{"compound": "CrSc3O6", "space_group": "R-3", "method": "r2SCAN+U", "remark": "the magnetic order is undecided", "net magnetic moment μ [Bohr magnetons per atom]": 0.30}
{"compound": "AlTb2Ge3", "space_group": "Pnma", "method": "r2SCAN meta-GGA", "remark": "4f moments left out", "net magnetic moment μ [Bohr magnetons per atom]": 0.00}
{"compound": "Ga3ZnY4", "space_group": "Im-3m", "method": "r2SCAN meta-GGA", "net magnetic moment μ [Bohr magnetons per atom]": 0.00}
{"compound": "ReMg3N4", "space_group": "Pmn2_1", "method": "r2SCAN meta-GGA", "net magnetic moment μ [Bohr magnetons per atom]": 0.12}
{"compound": "Ca4RhIn", "space_group": "C2/c", "method": "r2SCAN meta-GGA", "net magnetic moment μ [Bohr magnetons per atom]": 0.00}
{"compound": "ordered Ga0.5Al0.5As0.5P0.5", "space_group": "R3m", "method": "r2SCAN meta-GGA", "net magnetic moment μ [Bohr magnetons per atom]": 0.00}
{"compound": "SnTe5", "space_group": "P2/m", "method": "HSE06 hybrid DFT", "net magnetic moment μ [Bohr magnetons per atom]": 0.00}
{"compound": "Zn2PI", "space_group": "Pna2_1", "method": "r2SCAN meta-GGA", "net magnetic moment μ [Bohr magnetons per atom]": 0.00}